Crystal	System	Theory	Energy relative to the unstrained cell [meV/atom]	Shear stress [GPa]
willemite-II Si<sub>3</sub>N<sub>4</sub>	sheared by +3.38% between the [001] and [110] axes	DFT (PBE)	7.304	7.090